compound & space group & system & method & remark & result \\
\hline
ordered Hf$_{0.6}$Zr$_{0.4}$C & I4/mmm & - & DFT-PBEsol & - & DOS within ~0.4 eV of E$_{F}$ 0.152 states/eV per atom \\
SrPb$_{2}$Te$_{3}$ & C2/m & $\mathrm{Bi_{Pb}}$, on 1 of 10 sublattice sites & mBEEF & doubtful: it includes the strain energy of another functional's geometry & substitution energy E$_{sub}$ 1.3 eV \\
Zr$_{4}$WZn$_{3}$ & P4/mmm & - & hybrid DFT (HSE06) & - & DOS within ~0.4 eV of E$_{F}$ 0.548 states/eV per atom \\
La$_{3}$Pt$_{2}$NiIn$_{3}$(10$\bar{1}$0) & P$\bar{6}$2m & 19.7 Å slab & r²SCAN+rVV10 & - & DOS within ~0.2 eV of E$_{F}$ 0.773 states/eV per atom \\
BaSrCrO$_{4}$ & P2$_{1}$/m & - & hybrid DFT (HSE06) & - & calculated E$_{g}$ 3.4 eV \\
TaTe$_{4}$ & C2/c & $\mathrm{Co_{Ta}}$, on 1 of 6 sublattice sites & PBEsol+SOC & doubtful: the moment doesn't fit the electron count, so bands are partly filled on this k-mesh & net spin magnetisation per cell 2.9 Bohr magnetons; maximum atom-resolved spin moment 1.716 Bohr magnetons; maximum absolute site-resolved orbital moment m$_{orb}$ 0.055 Bohr magnetons \\
Co$_{3}$Pt$_{3}$Ni$_{2}$(100) & Immm & 5.4 Å slab & DFT (r2SCAN) & - & E$_{vac}$ − E$_{F}$ 4.8 eV \\
LaNi$_{8}$P$_{2}$ & C2/m & $\mathrm{V_{Ni}}^{×}$ (next to 9 Ni and 1 P), vs. pure elements, 33 atoms/cell & optB88-vdW & doubtful: it includes the strain energy of another functional's geometry & ΔE$_{f}$ 1.5 eV \\
BaSrCa$_{4}$O$_{6}$ & C2/m & - & MACE-MPA-0 (machine-learned potential) & - & average volume per atom 16 Å³ per atom \\
Ti2Cu3Al & P63/mmc & neutral Al-on-Ti antisite, 36-atom cell, from the pure elements & rVV10 & doubtful: it includes the strain energy of another functional's geometry & ΔE$_{f}$ -0.2 eV \\
AgCu$_{4}$Zn$_{5}$(110) & P4/mmm & 8.1 Å slab & optB88-vdW & - & E$_{vac}$ − E$_{F}$ 4.4 eV \\
Sc$_{2}$MnTeO$_{8}$ & Cmmm & - & hybrid DFT (HSE06) & - & calculated largest gap near E$_{F}$ 2.270 eV; calculated HOMO-LUMO energy gap ΔE$_{HL}$ 2.270 eV; maximum atom-resolved spin moment 2.773 Bohr magnetons \\
B2 ScZn(110) & - & 4.7 Å slab & DFT (r2SCAN) & - & E$_{vac}$ − E$_{F}$ 3.8 eV \\
B2 PdAl & Pm$\bar{3}$m & $\mathrm{Hf_{Pd}}$, 3.7% Hf doping & hybrid DFT (HSE06) & - & DOS within ~0.4 eV of E$_{F}$ 0.281 states/eV per atom \\
La$_{3}$Bi$_{2}$Te & P$\bar{3}$m1 & - & DFT (r2SCAN) & - & a-axis length 4.675 Å; lattice constant c 11.43 Å \\
TaPd$_{2}$Zn(110) & P4/mmm & 4.0 Å slab & DFT (r2SCAN) & - & E$_{vac}$ − E$_{F}$ 4.4 eV \\
SrCaInN(001) & Cmcm & 9.9 Å slab & DFT (LDA) & doubtful: it includes the strain energy of another functional's geometry & surface energy σ 0.9 J m⁻² \\
ordered InP$_{0.6}$As$_{0.4}$(11$\bar{2}$0) & R$\bar{3}$m & 3.9 Å slab & DFT-PBEsol & - & DOS within ~0.2 eV of E$_{F}$ 0.360 states/eV per atom \\
tetragonal FeTlK₂O₄ & No. 82 & - & GW (G₀W₀@r²SCAN) & not the ground state & calculated E$_{g}$ 1.5 eV \\
Pb$_{4}$SnS$_{5}$ & I4/m & - & DFT (r2SCAN) & - & average volume per atom 26 Å³ per atom \\
Ba$_{3}$Ta$_{4}$O$_{12}$ & Im$\bar{3}$m & $\mathrm{Nb_{Ta}}$, on 1 of 8 sublattice sites & DFT (r2SCAN) & - & a-axis length 8.093 Å; average distance from the dopant site to its 6 nearest neighbors 2.045 Å; change in average atomic volume 0.117 % \\
CoPd$_{5}$As & P4/mmm & $\mathrm{V_{Pd}}^{×}$ (12-fold site), 28-atom supercell & r²SCAN+rVV10 & - & DOS within ~0.4 eV of E$_{F}$ 0.429 states/eV per atom; spin polarization around the Fermi energy -2.80 %; net spin magnetisation per cell 0.234 Bohr magnetons; maximum atom-resolved spin moment 2.498 Bohr magnetons \\
Hf$_{2}$ZrTiN$_{2}$ & Amm2 & $\mathrm{V_{Hf}}^{×}$, vs. pure elements, 24 atoms/cell & hybrid DFT (HSE06) & doubtful: it includes the strain energy of another functional's geometry & ΔE$_{f}$ 4.0 eV \\
BaMgAu & P$\bar{6}$m2 & $\mathrm{La_{Ba}}$, on 1 of 8 sublattice sites & optB88-vdW & - & DOS within ~0.4 eV of E$_{F}$ 0.718 states/eV per atom \\